DFT results

[HSE06] MnNbAs (No. 189), Mn_{As}[0] defect (next to 3 Mn and 6 Nb), 27-atom host supercell (remark: not the ground state; doubtful: the cells may be in different spin or electronic states, so their differences needn't come from the stated change): electronic DOS in a window of about ±0.4 eV centered on the Fermi energy = 0.442 states/eV per atom, spin polarisation near the Fermi level = 5.20 %, total spin magnetic moment of the cell = 36.68 Bohr magnetons